At the DFT-PBEsol level, ZrW2MoN4 (P2/m) (-1% biaxial strain in the (001) plane) shows a mean atomic volume of 10 Å^3/atom.
At the DFT-PBE level, TiTa3Co8 (P3m1) (+1.5% [0001] uniaxial strain, lateral dimensions fixed) shows a mean density of states in a window of roughly ±0.4 eV centred on E_F of 1.387 states/eV per atom.
According to PBE+U, La2YMn2O7 (Cmcm) has an E_form of -3.1 eV atom⁻¹.
At the DFT-PBEsol level, Ba2ZrSnO6 (P4/mmm) (biaxially strained by -1.5% in the (100) plane) shows a low-frequency dielectric constant of 31.
According to EAM (force field), Fe2Co3Ni3 (P-4m2) has a K_0 of 160 GPa.
According to DFT-r2SCAN, ordered Ga0.875Al0.125Sb (Pmm2) (remark: doubtful: it includes the strain energy of another functional's geometry) has an E_form of -0.2 eV atom⁻¹.
According to DFT-r2SCAN, Li3Fe3PtO8 (R-3m) (remark: not the ground state) has a magnetization M of 1.0 μ_B/atom.
At the WC level, ordered Ge0.25Si0.75 (Pmma) shows a mean atomic volume of 21 Å^3/atom.
At the PET-OMAD-S (machine-learned potential) level, TiSi2O6 (C222) (at a pressure of 6 GPa) shows a mean atomic volume of 15 Å^3/atom.
According to MACE-MPA-0 (machine-learned potential), NaAgSe (P4/nmm) (biaxially strained by +0.75% in the (001) plane) has a frequency of the lowest Γ-point optical mode (negative values denote imaginary frequencies) of 62.00 cm-1.
According to MACE-MPA-0 (machine-learned potential), Mn2FeNi (P4/mmm) (biaxially strained by -2.25% in the (100) plane) has an E(ε) − E(0) of 3.063 meV/atom and an average in-plane stress (σ_xx + σ_yy)/2 (tensile > 0) of -1.592 GPa.
At the DFT-PBE level, Pb2SnSeTe2 (P-3m1) shows a computed E_g (direct) of 0.438 eV.